Computed values

## low-density amorphous structure of InGaZnO4 at 5.53 grams per cubic centimetre, In atom (neighbours O at 2.08, 2.09, 2.17, 2.18 and 2.23 Å; nearest metal Ga at 2.96 Å; 4.73 Å from the defect) at an O vacancy holding one H (charge 0; as H on metal; the missing O was bonded to 3 In and 1 Ga; nearest metals In at 1.9 Å, Zn at 2.1 Å, In at 2.3 Å, Ga at 3.0 Å and Ga at 3.5 Å)
r2SCAN meta-GGA results
remark: not checked against measurements; a learned potential made the glass; this method's Ga and In couplings were 30 to 70% too small in two measured radicals; the isotropic part lacks core polarization; this form is never the stable one in HSE06
¹¹⁵In Fermi contact hyperfine coupling: 136 MHz
weakest principal hyperfine coupling to the indium-115 nucleus: 133 MHz
middle eigenvalue of the In-115 hyperfine matrix (ordered by magnitude): 134 MHz
largest-magnitude principal value of the ¹¹⁵In hyperfine tensor: 140 MHz